(100)-oriented monoclinic Nb5In2 surface (C2/m), 14.9 Å thick
functional: DFT (PBEsol)
surface formation energy: 2.1 J m-2